| compound | symmetry | case | functional | remark | result |
|---|---|---|---|---|---|
| triclinic NaFe2Br8 | P-1 | - | r²SCAN+U+rVV10 shifted to the HSE06 gap | - | calculated onset above band gap 0.08 eV; onset of direct absorption at 10 per μm 1.79 eV; direct absorption at 589 nm 7.7 per μm; efficiency of an ideal solar cell 0.5 μm thick by direct absorption 29.5 % |
| hexagonal Sc3Ru3Ge2B | P-62m | - | DFT-r2SCAN | - | lowest plasmon 15.43 eV; width of hyperbolic range 0.06 eV |
| P63/mmc CuS(0001) on P-3m1 HfS2(0001) | - | - | r²SCAN+rVV10 | this method failed a lab check: work of separation | work of separation 0.66 J/m² |
| TiP-type hafnium phosphide | P63/mmc | free carriers (electrons) | r²SCAN + spin-orbit coupling | The undoped crystal's own electrons and holes change the coefficient by 10 μV/K or more up to 10²¹ per cm³ at 300 K, up to 10²¹ at 600 K and up to 10²¹ at 900 K, and the second set's often at heavier doping and lower temperature too. Those values hang on the overlap, and on giving electrons and holes the same relaxation time. r2SCAN can close a real gap | Seebeck coefficient at 300 K (doping 1e+18 per cm³) -15 μV/K; Seebeck coefficient at 300 K (doping 1e+19 per cm³) -15 μV/K |
| tetragonal LiSrMgAu2 | I-4m2 | - | DFT-r2SCAN | - | highest NQR line (Au) 160 MHz |
| La3Ta2N5Se2 | I4/mmm | - | HSE06 + spin-orbit coupling | - | undoped Seebeck coefficient with scattering by density of states (300 K) -663 μV/K |
| rhombohedral ZnIn4P4S | R3m | valence-band holes | HSE06 + spin-orbit coupling | - | Seebeck coefficient at 300 K (doping 1e+21 per cm³) 25 μV/K |
| orthorhombic Ba2CaPd3O6 | Fmmm | hydrogen in an interstitial position, Δμ at the growth limit of lowest defect ΔHf | r²SCAN with HSE06 band edges | further charges may be stable | formation energy with Fermi level at valence band top (charge +1) -0.30 eV |
| TmVO3 | Pnma | - | DFT-r2SCAN | - | Neel temperature without 4f moments 75 K; mean field temperature without 4f moments 106 K; Curie Weiss temperature without 4f moments -112 K; magnon bandwidth 32 meV; slowest magnon speed 8.0 km/s |
| trigonal cesium gadolinium sulfate | P-3 | - | r²SCAN + spin-orbit coupling | - | orbital moments (spins along c, Gd) 0.016 μB; orbital moments (spins along a, Gd) 0.016 μB |
| tetragonal AuInF6 | P41212 | Mössbauer signal from 197Au nuclei | DFT-r2SCAN | - | quadrupole splitting (Au) -2.36 mm/s; field gradient Vzz (Au) -22.0 ×10²¹ V/m²; field gradient's asymmetry (Au) 0.26 |
| Y3Mg3IrCuAl | P-6 | 193Ir Mössbauer spectrum | DFT-r2SCAN | - | quadrupole splitting (Ir) 4.57 mm/s; field gradient Vzz (Ir) 29.6 ×10²¹ V/m²; field gradient's asymmetry (Ir) 0.00 |